{"formula": "C8H10K2O10", "sg": "No. 14", "xc": "r2SCAN+rVV10", "number of electrons in occupied 2p states per O atom": 4.8, "normalized first moment of the occupied O 2p projected density of states about the VBM [eV]": -3.03}
{"formula": "TlReCl4", "sg": "P-1", "xc": "r2SCAN+rVV10", "number of electrons in occupied 6s states per Tl atom": 1.9, "normalized first moment of the occupied Tl 6s projected density of states about the VBM [eV]": -4.04, "number of electrons in occupied 6p states per Tl atom": 0.8, "number of electrons in occupied 5d states per Re atom": 5.2, "normalized first moment of the occupied Re 5d projected density of states about the VBM [eV]": -3.35, "number of electrons in occupied 3p states per Cl atom": 5.3}
{"formula": "HfVGa", "sg": "No. 74", "xc": "r2SCAN", "number of electrons in occupied 5d states per Hf atom": 3.0, "mean energy of the filled hafnium 5d states measured from the Fermi level [eV]": -1.85, "number of electrons in occupied 3d states per V atom": 3.9, "mean energy of the filled vanadium 3d states measured from the Fermi level [eV]": -1.49, "number of electrons in occupied 4s states per Ga atom": 1.1, "mean energy of the filled gallium 4s states measured from the Fermi level [eV]": -7.13}
{"formula": "SrRuO3", "sg": "Pnma", "xc": "r2SCAN", "number of electrons in occupied 4d states per Ru atom": 5.9, "mean energy of the filled ruthenium 4d states measured from the Fermi level [eV]": -4.15, "number of electrons in occupied 2p states per O atom": 5.0, "mean energy of the filled oxygen 2p states measured from the Fermi level [eV]": -4.45}
{"formula": "La2Ga2Ge", "sg": "No. 12", "xc": "r2SCAN", "number of electrons in occupied 4p states per Ga atom": 2.1, "mean energy of the filled gallium 4p states measured from the Fermi level [eV]": -2.22, "number of electrons in occupied 4s states per Ge atom": 1.2, "mean energy of the filled germanium 4s states measured from the Fermi level [eV]": -8.84, "number of electrons in occupied 4p states per Ge atom": 2.8, "mean energy of the filled germanium 4p states measured from the Fermi level [eV]": -2.81}
{"formula": "Cs2KLuF6", "sg": "No. 87", "xc": "r2SCAN", "number of electrons in occupied 4f states per Lu atom": 14, "normalized first moment of the occupied Lu 4f projected density of states about the VBM [eV]": -0.26, "number of electrons in occupied 2p states per F atom": 5.7, "normalized first moment of the occupied F 2p projected density of states about the VBM [eV]": -1.87}
{"formula": "CeCuNpS4", "sg": "No. 11", "xc": "r2SCAN", "number of electrons in occupied 5d states per Ce atom": 1.7, "number of electrons in occupied 4f states per Ce atom": 1.2, "mean energy of the filled cerium 4f states measured from the Fermi level [eV]": -0.28, "number of electrons in occupied 3d states per Cu atom": 9.6, "mean energy of the filled copper 3d states measured from the Fermi level [eV]": -3.05, "number of electrons in occupied 6d states per Np atom": 2.0}
{"formula": "Hf4Mo2Ga3C3", "sg": "No. 15", "xc": "r2SCAN", "number of electrons in occupied 5d states per Hf atom": 2.9, "mean energy of the filled hafnium 5d states measured from the Fermi level [eV]": -3.39, "number of electrons in occupied 4d states per Mo atom": 5.1, "mean energy of the filled molybdenum 4d states measured from the Fermi level [eV]": -3.27, "number of electrons in occupied 4s states per Ga atom": 1.1, "mean energy of the filled gallium 4s states measured from the Fermi level [eV]": -6.68}
{"formula": "Sr3Cu3(PO4)4", "sg": "No. 15", "xc": "r2SCAN+U", "number of electrons in occupied 3d states per Cu atom": 9.2, "normalized first moment of the occupied Cu 3d projected density of states about the VBM [eV]": -3.53, "number of electrons in occupied 3p states per P atom": 1.0, "normalized first moment of the occupied P 3p projected density of states about the VBM [eV]": -5.21, "number of electrons in occupied 2p states per O atom": 5.1, "normalized first moment of the occupied O 2p projected density of states about the VBM [eV]": -3.08}
{"formula": "Cs2PdC2", "sg": "P-3m1", "xc": "r2SCAN", "number of electrons in occupied 5p states per Cs atom": 6.0, "normalized first moment of the occupied Cs 5p projected density of states about the VBM [eV]": -9.22, "number of electrons in occupied 4d states per Pd atom": 9.3, "normalized first moment of the occupied Pd 4d projected density of states about the VBM [eV]": -1.52, "number of electrons in occupied 2p states per C atom": 3.3, "normalized first moment of the occupied C 2p projected density of states about the VBM [eV]": -3.13}
{"formula": "Sc4GaBiO", "sg": "No. 63", "xc": "r2SCAN", "number of electrons in occupied 6s states per Bi atom": 1.6, "mean energy of the filled bismuth 6s states measured from the Fermi level [eV]": -12.05, "number of electrons in occupied 6p states per Bi atom": 3.9, "mean energy of the filled bismuth 6p states measured from the Fermi level [eV]": -3.58, "number of electrons in occupied 2p states per O atom": 4.9, "mean energy of the filled oxygen 2p states measured from the Fermi level [eV]": -6.80}
{"formula": "Hf2TiAuN", "sg": "No. 123", "xc": "r2SCAN", "number of electrons in occupied 5d states per Hf atom": 2.9, "mean energy of the filled hafnium 5d states measured from the Fermi level [eV]": -2.80, "number of electrons in occupied 3d states per Ti atom": 2.8, "mean energy of the filled titanium 3d states measured from the Fermi level [eV]": -1.94, "number of electrons in occupied 5d states per Au atom": 9.4, "mean energy of the filled gold 5d states measured from the Fermi level [eV]": -5.30}